* InHBr (C2/m, #12), (001) face, film thickness 4.5 Å: MVS IP 5.9 eV
* La3HfBi5 (P63/mcm, #193), Hf-site Nb, sublattice concentration 1/4: HSE06 ΔE_sub 1.0 eV
* Cd2HgS2Te (Imm2), (010) surface, 12.9 Å film: TPSS (remark: doubtful: it includes the strain energy of another functional's geometry) surface energy 0.3 J/m2
* CrMo3C2N2 (P3m1), (11-20) surface, 4.2 Å film: HSE03 (remark: doubtful: it includes the strain energy of another functional's geometry) surface energy 3.1 J/m2
* FeIr3Rh12 (P4/mmm, #123): optB86b-vdW (remark: doubtful: it includes the strain energy of another functional's geometry) E_form 0.0 eV per atom
* VPtGa (I4mm, #107), (110) face, film thickness 5.9 Å: HSEsol D(E) averaged from about 0.2 eV below to about 0.2 eV above EF 0.404 states/eV per atom
* Y8GeAs4S3 (R-3m, #166), neutral B in an interstitial position, 32 atoms/cell: r²SCAN+SOC D(E) averaged from about 0.4 eV below to about 0.4 eV above EF 0.232 states/eV per atom
* wolframite-type nickel molybdate, Mo-site Ta, sublattice concentration 1/4: r2SCAN maximum atom-resolved spin moment 1.579 μ_B
* YPt2Sn (P63/mmc, #194), (10-10) face, film thickness 7.8 Å: HISS (remark: doubtful: it includes the strain energy of another functional's geometry) surface energy 1.9 J/m2
* TaRuO4 (I41md, #109), (110) face, film thickness 4.8 Å: r2SCAN electron affinity χ 6.0 eV
* ordered SnGe0.5Si1.5N4 (R3m, #160), Sn-site Sb (4-fold site), sublattice concentration 1/4: r²SCAN+rVV10 (remark: doubtful: it includes the strain energy of another functional's geometry) ΔE_sub 2.3 eV
* HfCoSi2 (Cmcm, #63), (001) face, film thickness 5.8 Å: HSE06 calculated band gap 0.0 eV
* BaCuBi (P-6m2, #187), (11-20) face, film thickness 9.3 Å: r²SCAN+SOC IP 3.2 eV
* aluminum (Al) (P31m, #157), substitutional Hg (site 1 of 4), sublattice concentration 1/54: PBEsol ΔE_sub 0.3 eV
* ordered La2AsTe0.5S0.5 (Imma, #74): HSE06 D(E) averaged from about 0.4 eV below to about 0.4 eV above EF 0.330 states/eV per atom
* Fe3Co2 (I4/mmm): r²SCAN+SOC D(E) averaged from about 0.2 eV below to about 0.2 eV above EF 0.422 states/eV per atom, maximum atom-resolved spin moment 2.965 μ_B, max. abs. orbital moment on a single atom 0.059 μ_B
* GaAl4P4As (Cm), (010) surface, 3.9 Å film: WC IP 5.7 eV
* Y2IrIn (P4/mmm, #123), (110) face, film thickness 4.9 Å: BEEF-vdW (remark: doubtful: it includes the strain energy of another functional's geometry) surface energy 1.0 J/m2
* MnCo2CuN (P2/m, #10), Cu-site Cd, sublattice concentration 1/6: BEEF-vdW (remark: doubtful: it includes the strain energy of another functional's geometry) ΔE_sub 0.1 eV
* Zr6N5 (C2/m), C substituting for N (site 1 of 3), 1 in 15: PBEsol ΔE_sub 1.5 eV
* cinnabar-type mercury selenide (P3221, #154), Hg-site Sn, sublattice concentration 1/12: r²SCAN+rVV10 ΔE_sub 0.0 eV
* Ni6ZnGa8 (R-3, #148), (10-11) face, film thickness 11.1 Å: N12 D(E) averaged from about 0.2 eV below to about 0.2 eV above EF 0.436 states/eV per atom
* TlF (Pbcm), sheet, 2 layers: LDA electron affinity χ 2.9 eV
* wurtzstannite Cu2HgGeS4, Ge-site Bi, sublattice concentration 1/4: vdW-DF (remark: doubtful: it includes the strain energy of another functional's geometry) ΔE_sub 1.0 eV
* LiBaP (P-6m2, #187), Ba-site Sc, sublattice concentration 1/8: optB88-vdW (remark: doubtful: the moment doesn't fit the electron count, so bands are partly filled on this k-mesh) calculated maximum bandgap in the neighbourhood of the Fermi energy 0.535 eV, calculated ε(lowest unoccupied) − ε(highest occupied) 0.000 eV
* ordered Mg0.25Cd0.625Hg0.125Te (Cm, #8), Te-site Sb (site 4 of 6), doped with 6.25% antimony: MGGAC (remark: doubtful: the moment doesn't fit the electron count, so bands are partly filled on this k-mesh) calculated maximum bandgap in the neighbourhood of the Fermi energy 1.702 eV, calculated ε(lowest unoccupied) − ε(highest occupied) 0.000 eV
* SrPtAuSn2, (100) film, film thickness ~9 Å, plane indexed on the ordered lattice, Pb replacing the outermost Sn atoms: HSE06 work function 3.9 eV
* V2MoO6 (P42/mnm, #136), (100) face, film thickness 9.3 Å: r2SCAN (remark: doubtful: differences from other cells or methods may come from unequal k-meshes, smearings or other settings) maximum atom-resolved spin moment 1.214 μ_B
* Ca3ZnN (Pm-3m, #221): r2SCAN volume 23 Å3/atom
* Y2ScIn2 (P4/mbm, #127): MACE-MPA-0 (machine-learned potential) (remark: without LO-TO splitting) highest-frequency Γ mode without LO–TO splitting 167 cm-1
* BiSbTe3, neutral vacant Te site (next to 3 Bi and 3 Sb) in a sheet, 20-atom simulation cell, with respect to the elemental phases: PET-OMat-S (machine-learned potential) E_form 1.8 eV
* Ba3In2O5Se (P4/mmm, #123): HSE06 calculated maximum bandgap in the neighbourhood of the Fermi energy 1.467 eV, calculated ε(lowest unoccupied) − ε(highest occupied) 1.467 eV